DFT results

1. lithium mercury bismuth fluoride LiHgBiF6 in P3: DFT (r2SCAN) harmonic mean of the directional hole effective masses 1.848 mₑ, polycrystalline shear modulus in the Voigt-Reuss-Hill approximation 29.05 GPa, Hill-averaged Young's modulus 77.10 GPa, elastic constant C11 97.97 GPa, elastic constant C12 52.02 GPa
2. Ca6ZrS8 in Fm-3m: SCAN harmonic mean of the directional hole effective masses 0.677 mₑ
3. lithium tin lead bromide Li2SnPbBr6 in Pm: DFT-PBEsol harmonic mean of the directional hole effective masses 2.081 mₑ, polycrystalline shear modulus in the Voigt-Reuss-Hill approximation 3.87 GPa, Hill-averaged Young's modulus 10.27 GPa, highest zone-center phonon frequency of the computed cell 336.6 1/cm, ΔE_mix vs. P21/m LiSnBr3 and P21/m LiPbBr3 0.322 meV atom⁻¹, ν (Hill average) 0.327
4. magnesium cadmium zinc sulfide MgCdZn2S4 in Cm: DFT (r2SCAN) harmonic mean of the directional hole effective masses 0.494 mₑ, highest zone-center phonon frequency of the computed cell 353.8 1/cm, ΔE_mix vs. Cm CdZnS2 and Cm MgZnS2 1.063 meV atom⁻¹
5. calcium palladium selenide Ca2PdSe in R-3m: mTASK (remark: doubtful) harmonic mean of the directional hole effective masses 0.239 mₑ
6. InAl2GaAsSb3 in Pm: DFT (r2SCAN) harmonic mean of the directional hole effective masses 0.130 mₑ, highest zone-center phonon frequency of the computed cell 326.2 1/cm, ΔE_mix vs. Pm InAl3AsSb3 and Pm InGa3AsSb3 -9.168 meV atom⁻¹
7. LiAg3TiSe2S2 in Cmm2: PBEsol+U harmonic mean of the directional hole effective masses 0.583 mₑ, polycrystalline shear modulus in the Voigt-Reuss-Hill approximation 12.64 GPa, Hill-averaged Young's modulus 33.76 GPa, highest zone-center phonon frequency of the computed cell 353.1 1/cm, ν (Hill average) 0.335, isotropic aggregate VP 3.285 km/s
8. CuAgCl2 in P-4m2: AM05 harmonic mean of the directional hole effective masses 0.741 mₑ, polycrystalline shear modulus in the Voigt-Reuss-Hill approximation 6.37 GPa, Hill-averaged Young's modulus 18.22 GPa, elastic constant C11 54.06 GPa, elastic constant C12 30.95 GPa
9. beryllium cadmium mercury selenide BeCdHgSe3 in P3m1: rMGGAC harmonic mean of the directional hole effective masses 0.386 mₑ
10. rubidium barium tantalum oxide RbBa2TaO5 in Immm: BLYP (remark: doubtful) harmonic mean of the directional hole effective masses 3.078 mₑ
11. Lu3ScC2F4 in Cm: r²SCAN+SOC (remark: doubtful) harmonic mean of the directional hole effective masses 0.916 mₑ
12. Al4NP2As in Cm: DFT (r2SCAN) (remark: doubtful) harmonic mean of the directional hole effective masses 0.486 mₑ
13. AgCuCdSnS4 in I-4: DFT (r2SCAN) harmonic mean of the directional hole effective masses 0.238 mₑ
14. Ba2Pb3SnS6 in C2: WC (remark: doubtful) harmonic mean of the directional hole effective masses 0.256 mₑ
15. rubidium lanthanum iodide Rb3LaI6 in C2/m: DFT-PBEsol (remark: doubtful) harmonic mean of the directional hole effective masses 6.744 mₑ
16. Sr3Sc2O5S in P4/mmm: DFT (r2SCAN) (remark: doubtful) harmonic mean of the directional hole effective masses 1.050 mₑ
17. NaAgCdSnS4 in I-4: DFT-PBEsol (remark: doubtful) harmonic mean of the directional hole effective masses 0.498 mₑ
18. rutile SnO2: DFT (LDA) harmonic mean of the directional hole effective masses 1.341 mₑ
19. lanthanum zinc oxide La2ZnO4 in I4/mmm: BEEF-vdW harmonic mean of the directional hole effective masses 0.775 mₑ, polycrystalline shear modulus in the Voigt-Reuss-Hill approximation 51.82 GPa, Hill-averaged Young's modulus 135.7 GPa, elastic constant C11 199.4 GPa, elastic constant C12 144.9 GPa
20. Ir3RhP4S4 in R3: DFT-PBEsol harmonic mean of the directional hole effective masses 0.506 mₑ, polycrystalline shear modulus in the Voigt-Reuss-Hill approximation 129.6 GPa, Hill-averaged Young's modulus 321.4 GPa, highest zone-center phonon frequency of the computed cell 466.5 1/cm, ΔE_mix vs. P213 IrPS and P213 RhPS -0.269 meV atom⁻¹, ν (Hill average) 0.240
21. calcium gold phosphide Ca2AuP in Fm-3m: MS2 harmonic mean of the directional hole effective masses 0.100 mₑ
22. HgSbO2I in P2_1/m: AM05+U harmonic mean of the directional hole effective masses 1.096 mₑ
23. Mg2BeCdS4 in R3m: DFT-PBEsol harmonic mean of the directional hole effective masses 0.721 mₑ, polycrystalline shear modulus in the Voigt-Reuss-Hill approximation 19.41 GPa, Hill-averaged Young's modulus 52.85 GPa, elastic constant C11 88.80 GPa, elastic constant C12 47.70 GPa
24. Cs2SrMnI5Br in I4mm: DFT (r2SCAN) harmonic mean of the directional hole effective masses 0.845 mₑ, highest zone-center phonon frequency of the computed cell 160.2 1/cm, maximum local spin moment 4.582 μ_B